Simulation summary

HfO2 (hafnia), primary O recoil, monoclinic baddeleyite, a < b < c, β = 99°, 3-fold coordinated by Hf, 192-atom cell at 0 K, recoil about 3° off [-100] and 59° from the nearest bond direction, path passing 1.0 Å from the Hf atom 3.4 Å ahead, single trajectory at 42.8 eV recoil energy by DFT-r2SCAN (remark: not checked against measurements; the pseudopotentials are a few % off in the closest collision) -> potential energy over the perfect crystal's (at the trajectory's highest frame) 33.94 eV
wurtzite ZnO [P63mc], Ru on Zn's site, charge 0, spin 2, about Cs symmetry, nucleus: O with 4 Zn at 1.98 to 1.99 Å, 3.11 Å from the atom with the most spin by r2SCAN on HSE06 geometries (remark: in a test radical the isotropic part was over 25% off the all-electron value) -> isotropic ¹⁷O hyperfine coupling a -5.38 MHz, axial ¹⁷O hyperfine coupling b (A∥ = a + 2b) -0.87 MHz
α-cristobalite SiO2(101) with 2.4 OSiMe3 and 2.4 OH per nm², band of the O-H stretch of weakly hydrogen-bonded OH bonded to Si (one mode per cell) at the reacting site after the step O-H* + HfCl4 → O-HfCl3* + HCl, 1.6 nm² cell by rev-vdW-DF2 (remark: one of several forms of this termination; the product may have lower forms) -> mean length of the stretching bonds 0.973 Å
α-In2Se3-type monolayer of Al2SeTe2 (Se-Al-Te-Al-Te from the bottom), top-tetrahedral reversed form strained to the lattice of the bottom-tetrahedral polar form by DFT-r2SCAN (remark: not checked against measurements) -> energy relative to the polar form 78.00 meV per 5-atom cell, electrostatic potential step (vacuum above minus below) 1.770 V